crystal	symmetry	system	method	result
Fr2Se	Fm-3m	(110) surface, 11.9 Å film	DFT (r2SCAN)	IP 3.07 eV
LaYNiCu	F-43m	(110) surface, thickness t = 9.8 Å	optB88-vdW	WF 2.24 eV